With ωB97M-V//ωB97X-D3(BJ), we obtain for the reaction of BH₂CH₃ with H₂ to form BH₃ and CH₄ in the gas phase an Eckart tunnelling correction κ for the highest-energy TS at 100 °C of 2.5, an Eckart tunnelling correction κ for the highest-energy TS at 200 °C of 1.7, an Eckart tunnelling correction κ for the highest-energy TS at 300 °C of 1.4 and an Eckart tunnelling correction κ for the highest-energy TS at 400 °C of 1.3. With ωB97M-V//ωB97X-D3(BJ), we obtain for the reaction of InHCl₂ with H₂ to form InH₂Cl and HCl in the gas phase an Eckart tunnelling correction κ for the highest-energy TS at 100 °C of 2.4, an Eckart tunnelling correction κ for the highest-energy TS at 200 °C of 1.7, an Eckart tunnelling correction κ for the highest-energy TS at 300 °C of 1.4 and an Eckart tunnelling correction κ for the highest-energy TS at 400 °C of 1.3. With ωB97M-V//ωB97X-D3(BJ), we obtain for the gas-phase protolysis Ta(CH3)2Cl2F + HF → Ta(CH3)Cl2F2 + CH4 an Eckart tunnelling correction κ for the highest-energy TS at 100 °C of 1.3, an Eckart tunnelling correction κ for the highest-energy TS at 200 °C of 1.2, an Eckart tunnelling correction κ for the highest-energy TS at 300 °C of 1.1 and an Eckart tunnelling correction κ for the highest-energy TS at 400 °C of 1.1. With ωB97M-V//ωB97X-D3(BJ), we obtain for the reaction of TaBr₂F₃ with HF to form TaBrF₄ and HBr in the gas phase an Eckart tunnelling correction κ for the highest-energy TS at 100 °C of 1, an Eckart tunnelling correction κ for the highest-energy TS at 200 °C of 1, an Eckart tunnelling correction κ for the highest-energy TS at 300 °C of 1 and an Eckart tunnelling correction κ for the highest-energy TS at 400 °C of 1. Calculations on WF₆ + In(CH₃)₃ → W(CH₃)F₅ + In(CH₃)₂F (gas-phase ligand exchange) with ωB97M-V//ωB97X-D3(BJ) (ωB97X-V for some structures) yield an Eckart tunnelling correction κ for the highest-energy TS at 100 °C of 1, an Eckart tunnelling correction κ for the highest-energy TS at 200 °C of 1, an Eckart tunnelling correction κ for the highest-energy TS at 300 °C of 1 and an Eckart tunnelling correction κ for the highest-energy TS at 400 °C of 1. With ωB97M-V//ωB97X-D3(BJ), we obtain for the gas-phase protolysis of the titanium complex Ti(CH₃CH(CH₃)O)4 by N₂H₄ to give Ti(CH₃CH(CH₃)O)3(NH₂NH) + CH₃CH(CH₃)OH an Eckart tunnelling correction κ for the highest-energy TS at 100 °C of 1, an Eckart tunnelling correction κ for the highest-energy TS at 200 °C of 1, an Eckart tunnelling correction κ for the highest-energy TS at 300 °C of 1 and an Eckart tunnelling correction κ for the highest-energy TS at 400 °C of 1. With ωB97M-V//ωB97X-D3(BJ), we obtain for RuF₅ + SiH(CH₃)₃ → RuHF₄ + SiF(CH₃)₃ (gas-phase ligand exchange) an Eckart tunnelling correction κ for the highest-energy TS at 100 °C of 1, an Eckart tunnelling correction κ for the highest-energy TS at 200 °C of 1, an Eckart tunnelling correction κ for the highest-energy TS at 300 °C of 1 and an Eckart tunnelling correction κ for the highest-energy TS at 400 °C of 1. Calculations on the vapor-phase exchange reaction [Co(acac)2] + SiCl₄ → [Co(acac)Cl] + SiCl₃OC(CH₃)(CHC(CH₃)(O)) (acac: acetylacetonate) with ωB97M-V//ωB97X-D3(BJ) yield an Eckart tunnelling correction κ for the highest-energy TS at 100 °C of 1, an Eckart tunnelling correction κ for the highest-energy TS at 200 °C of 1, an Eckart tunnelling correction κ for the highest-energy TS at 300 °C of 1 and an Eckart tunnelling correction κ for the highest-energy TS at 400 °C of 1. Calculations on the gas-phase abstraction Cu(P(CH3)3)(acac) + NH2 → Cu(CH3C(O)CHC(CH2)O)(P(CH3)3) + NH3 (acac: acetylacetonate) with ωB97M-V//ωB97X-D3(BJ) yield an Eckart tunnelling correction κ for the highest-energy TS at 100 °C of 8, an Eckart tunnelling correction κ for the highest-energy TS at 200 °C of 3.5, an Eckart tunnelling correction κ for the highest-energy TS at 300 °C of 2.4 and an Eckart tunnelling correction κ for the highest-energy TS at 400 °C of 1.9. With ωB97M-V//ωB97X-D3(BJ), we obtain for WH(O)F₃ + BH₃ → WH₂(O)F₂ + BH₂F (gas-phase ligand exchange) an Eckart tunnelling correction κ for the highest-energy TS at 100 °C of 1, an Eckart tunnelling correction κ for the highest-energy TS at 200 °C of 1, an Eckart tunnelling correction κ for the highest-energy TS at 300 °C of 1 and an Eckart tunnelling correction κ for the highest-energy TS at 400 °C of 1. Calculations on the gas-phase reaction HfCp2Cl2 + Si(NH2)4 → Hf(NH2)Cp2Cl + SiCl(NH2)3 (second reactant: a molecular model of an amino group; surface modeled: silicon nitride) with ωB97M-V//ωB97X-D3(BJ) yield an Eckart tunnelling correction κ for the highest-energy TS at 100 °C of 1, an Eckart tunnelling correction κ for the highest-energy TS at 200 °C of 1, an Eckart tunnelling correction κ for the highest-energy TS at 300 °C of 1 and an Eckart tunnelling correction κ for the highest-energy TS at 400 °C of 1. With ωB97M-V//ωB97X-D3(BJ), we obtain for the gas-phase reaction MoH2Cp2 + Si(NH2)(OSiH3)3 → MoH(NH2)Cp2 + SiH(OSiH3)3 (second reactant: a molecular model of an amino group on oxide; surface modeled: silicon oxynitride) an Eckart tunnelling correction κ for the highest-energy TS at 100 °C of 1, an Eckart tunnelling correction κ for the highest-energy TS at 200 °C of 1, an Eckart tunnelling correction κ for the highest-energy TS at 300 °C of 1 and an Eckart tunnelling correction κ for the highest-energy TS at 400 °C of 1. Calculations on ZrCl₄ + BBr₃ → ZrBrCl₃ + BBr₂Cl (gas-phase ligand exchange) with ωB97M-V//ωB97X-D3(BJ) yield an Eckart tunnelling correction κ for the highest-energy TS at 100 °C of 1, an Eckart tunnelling correction κ for the highest-energy TS at 200 °C of 1, an Eckart tunnelling correction κ for the highest-energy TS at 300 °C of 1 and an Eckart tunnelling correction κ for the highest-energy TS at 400 °C of 1. With ωB97M-V//ωB97X-D3(BJ), we obtain for gas-phase silyl group transfer between YCl₃ and Si₂Cl₆ producing Y(SiCl₃)Cl₂ and SiCl₄ an Eckart tunnelling correction κ for the highest-energy TS at 100 °C of 1, an Eckart tunnelling correction κ for the highest-energy TS at 200 °C of 1, an Eckart tunnelling correction κ for the highest-energy TS at 300 °C of 1 and an Eckart tunnelling correction κ for the highest-energy TS at 400 °C of 1. With ωB97M-V//ωB97X-D3(BJ), we obtain for the reaction of Nb(NH₂)₂Cl₃ with NH₃ to form Nb(NH₂)₃Cl₂ and HCl in the gas phase an Eckart tunnelling correction κ for the highest-energy TS at 100 °C of 1, an Eckart tunnelling correction κ for the highest-energy TS at 200 °C of 1, an Eckart tunnelling correction κ for the highest-energy TS at 300 °C of 1 and an Eckart tunnelling correction κ for the highest-energy TS at 400 °C of 1. Calculations on the gas-phase ligand exchange CoCp2 + Al(CH3)3 → Co(CH3)Cp + Al(CH3)2Cp with ωB97M-V//ωB97X-D3(BJ) yield a quartet-path Eckart tunneling coefficient at the highest TS at 100 °C of 1, a quartet-path Eckart tunneling coefficient at the highest TS at 200 °C of 1, a quartet-path Eckart tunneling coefficient at the highest TS at 300 °C of 1 and a quartet-path Eckart tunneling coefficient at the highest TS at 400 °C of 1. With ωB97M-V//ωB97X-D3(BJ), we obtain for the gas-phase protolysis HfCl4 + CH3CH2OH → Hf(CH3CH2O)Cl3 + HCl an Eckart tunnelling correction κ for the highest-energy TS at 100 °C of 1, an Eckart tunnelling correction κ for the highest-energy TS at 200 °C of 1, an Eckart tunnelling correction κ for the highest-energy TS at 300 °C of 1 and an Eckart tunnelling correction κ for the highest-energy TS at 400 °C of 1. Calculations on the gas-phase protolysis Sn(CH3)2(OH)2 + H2O → Sn(CH3)(OH)3 + CH4 with ωB97M-V//ωB97X-D3(BJ) yield an Eckart tunnelling correction κ for the highest-energy TS at 100 °C of 5.4, an Eckart tunnelling correction κ for the highest-energy TS at 200 °C of 2.5, an Eckart tunnelling correction κ for the highest-energy TS at 300 °C of 1.8 and an Eckart tunnelling correction κ for the highest-energy TS at 400 °C of 1.5. With ωB97M-V//ωB97X-D3(BJ), we obtain for the reaction of Ti(CH₃O)I₃ with CH₃OH to form Ti(CH₃O)₂I₂ and HI in the gas phase an Eckart tunnelling correction κ for the highest-energy TS at 100 °C of 1.3, an Eckart tunnelling correction κ for the highest-energy TS at 200 °C of 1.2, an Eckart tunnelling correction κ for the highest-energy TS at 300 °C of 1.1 and an Eckart tunnelling correction κ for the highest-energy TS at 400 °C of 1.1. With ωB97M-V//ωB97X-D3(BJ), we obtain for the gas-phase ligand exchange Pt(acac)2 + AlI3 → Pt(acac)I + Al(acac)I2 (acac: acetylacetonate) an Eckart tunnelling correction κ for the highest-energy TS at 100 °C of 1, an Eckart tunnelling correction κ for the highest-energy TS at 200 °C of 1, an Eckart tunnelling correction κ for the highest-energy TS at 300 °C of 1 and an Eckart tunnelling correction κ for the highest-energy TS at 400 °C of 1. With ωB97M-V//ωB97X-D3(BJ), we obtain for TaH₂I₃ + AlH₃ → TaH₃I₂ + AlH₂I (gas-phase ligand exchange) an Eckart tunnelling correction κ for the highest-energy TS at 100 °C of 1, an Eckart tunnelling correction κ for the highest-energy TS at 200 °C of 1, an Eckart tunnelling correction κ for the highest-energy TS at 300 °C of 1 and an Eckart tunnelling correction κ for the highest-energy TS at 400 °C of 1. Calculations on the gas-phase protolysis SiH(CH3)3 + CH3SH → Si(CH3)3(SCH3) + H2 with ωB97M-V//ωB97X-D3(BJ) yield an Eckart tunnelling correction κ for the highest-energy TS at 100 °C of 2.4, an Eckart tunnelling correction κ for the highest-energy TS at 200 °C of 1.7, an Eckart tunnelling correction κ for the highest-energy TS at 300 °C of 1.4 and an Eckart tunnelling correction κ for the highest-energy TS at 400 °C of 1.3. Calculations on the reaction of Nb(CH₃)₃Cl₂ with CH₃OH to form Nb(CH₃O)(CH₃)₃Cl and HCl in the gas phase with ωB97M-V//ωB97X-D3(BJ) yield an Eckart tunnelling correction κ for the highest-energy TS at 100 °C of 1.4, an Eckart tunnelling correction κ for the highest-energy TS at 200 °C of 1.2, an Eckart tunnelling correction κ for the highest-energy TS at 300 °C of 1.2 and an Eckart tunnelling correction κ for the highest-energy TS at 400 °C of 1.1. Calculations on the gas-phase oxidative addition of CH₄ to MoI₄ to form MoH(CH₃)I₄ with ωB97M-V//ωB97X-D3(BJ) yield a singlet-path transmission coefficient κ (Eckart tunneling, highest TS, 100 °C) of 1.1, a singlet-path transmission coefficient κ (Eckart tunneling, highest TS, 200 °C) of 1, a singlet-path transmission coefficient κ (Eckart tunneling, highest TS, 300 °C) of 1 and a singlet-path transmission coefficient κ (Eckart tunneling, highest TS, 400 °C) of 1.